Simulation summary

decomposition of surface-bound COOH to surface-bound CO₂ and hydrogen adatom on Ru(0001) | RPBE//rev-vdW-DF2 (remark: not checked against measurements) | reaction energy relative to isolated adsorbed species, without coadsorbate interactions: 0.04 eV